(1 1 0) GaCo2Ir surface (F-43m, no. 216), film thickness 4.1 Å / r2SCAN+rVV10 / vacuum work function 4.8 eV
SnGa2In2O8 (C2/m, no. 12), Sn_{In}[0] defect, 39 atoms per supercell, pure elements as reference / r2SCAN+D3(BJ) / E_f 1.2 eV
La2Be2O5 (C2/c, no. 15), H_{i}[0] defect, supercell size: 36 atoms / sX-LDA / computed largest gap near EF 4.933 eV / computed energy separation between the highest filled and lowest empty states 0.574 eV / net spin magnetization integrated over the cell 1 μ_B / maximum spin magnetic moment on a single atom 0.223 μ_B
TaPdTe2 (P21/c), sheet, 1 layer / r2SCAN+D3(BJ) / electronic DOS in a window of about ±0.2 eV centered on the Fermi energy 0.437 states/eV per atom
Na2SrSe2 (P-3m1, no. 164) / SevenNet-0 (machine-learned potential) / volume per atom 28 Å³/atom
(1 1 0) ScY2Mg3 surface (P4/mmm, no. 123), film thickness 5.2 Å / GGA-PBEsol / vacuum work function 3.5 eV
PbFAt (P4/nmm, no. 129) / r2SCAN+rVV10 / volume per atom 28 Å³/atom
IrMn3Nb2 (P6_3/mmc, no. 194), Va_{Mn}[0] defect, supercell size: 36 atoms / r²SCAN (remark: doubtful) / max. displacement of host atoms 0.170 Å
NbKO3 (Pm, no. 6), Zn_{Nb} defect, 1 in every 8 substituted / r²SCAN (remark: doubtful: it includes the strain energy of another functional's geometry) / substitutional energy 11.1 eV
Pt3MnO8, Va_{O}[0] defect (next to 1 Mn and 2 Pt) in a sheet, supercell size: 36 atoms / HSE (remark: not the ground state) / electron affinity χ 6.5 eV
RhIr3P8 (P1, no. 1) / HSE / mean separation ⟨d⟩ between iridium and its 6 closest neighbors 2.361 Å
(0 1 0) Ga2CuSc2 surface (C2/m, no. 12), film thickness 8.2 Å / GGA-PBEsol / vacuum work function 4.0 eV
KNa2CrO4 (I-42m) / PET-OMat-S (machine-learned potential) (remark: without LO-TO splitting) / highest optical phonon frequency at Γ 750 1/cm
(0 1 0) Ag4Pd3 surface (Immm, no. 71), film thickness 9.9 Å / GGA-PBEsol / surface energy σ 1.5 J m⁻²
(1 1 0) FeTi2 surface (I4/mmm, no. 139), film thickness 12.5 Å / r²SCAN / surface energy σ 2.1 J m⁻²
(1 0 0) CuIr8 surface (I4/mmm, no. 139), film thickness 12.1 Å / GGA-PBEsol / electronic DOS in a window of about ±0.2 eV centered on the Fermi energy 1.358 states/eV per atom